| compound | case | functional | remark | result |
|---|---|---|---|---|
| bare W(110) | reaction MoCl5 → MoCl4* + Cl* at a full inhibitor layer of bis(dimethylamino)dimethylsilane (bound by SiMe2(NMe2)2 → SiC4H12N* + C2H6N*; 1.3 per nm²), 1.48 nm² cell | r2SCAN+rVV10 | not checked against measurements; the inhibitors move aside, over an unknown barrier | reaction energy (from the separated reactants to the adsorbed products) -4.24 eV |
| CH3C(O)2CHC(CH)O* dissociation to CH3C(O)2CHC(C)O* + H* at the (10-11) surface of ruthenium | - | r2SCAN+rVV10//rev-vdW-DF2 | not checked against measurements | reaction energy (each species adsorbed separately) -0.65 eV |